1. Cs2Li3AgCl4I2 (space group P1): DFT-r2SCAN hole effective mass m_h* harmonically averaged over directions 1.953 m_e, Γ-point frequency of the computational cell's topmost phonon branch 480.7 cm⁻¹, ΔH_mix relative to CsLi2Cl2I (P21/m) and CsAg2Cl2I (P21/m) 5.071 meV per atom
2. Mg2RhAlIn2 (space group C2/m, #12): DFT-r2SCAN volumetric mass density 5.785 g/cm3, mean nearest-neighbor separation 2.784 Å, a 9.127 Å, b 5.877 Å, cell parameter along the c axis 5.262 Å, conventional unit-cell parameter β 123.9 °
3. NbV2Au3 (space group P4/mmm, #123): DFT-r2SCAN E_form 0.00 eV per atom
4. ordered Mg0.5Zn0.25Cd0.25Se (space group Cm, #8), +1% equibiaxial strain in (010): DFT-r2SCAN (remark: without LO-TO splitting) highest Γ-point phonon frequency 293 cm⁻¹
5. karelianite (V2O3), uniaxial strain ε = +0.8% along [0001]: DFT-PBEsol net magnetization 0.44 μB/atom
6. cubic perovskite CaTiO3: DFT-HSE06 theoretical minimum direct band gap 3.929 eV [expt.: CaTiO3 (orthorhombic perovskite, Pnma): smallest direct gap = 3.5 eV (Gamma-Gamma, approximate)]
7. Sc2YAlN4 (space group P4mm), on the lattice of Sc2InAlN4: DFT-HSE06 (remark: without LO-TO splitting) highest Γ-point phonon frequency 840 cm⁻¹
8. ZrFe2Si2 (space group I4/mmm, #139), fixed GdFe2Si2 cell: DFT-PBEsol mean nearest-neighbor separation 2.420 Å, avg. NN distance at the Zr site (18 neighbors) 3.110 Å